Computed values

Platinum at the germanium position (Pt_Ge) in cristobalite-like GeSe2 in I-42d was studied in r2SCAN+rVV10 (remark: this charge state isn't settled), where its r_min(Pt–Se), charge state q = 0 equals 2.39 Å and its off-center displacement of Pt (charge state 0) equals 0.34 Å.
Within HSE06, a platinum interstitial defect (Pt_i) in zinc-blende ZnSe in F-43m is found to have a r_min(Pt–Se), charge state q = +2 of 2.56 Å, a r_min(Pt–Se), charge state q = +1 of 2.35 Å and a r_min(Pt–Zn), charge state q = 0 of 2.35 Å.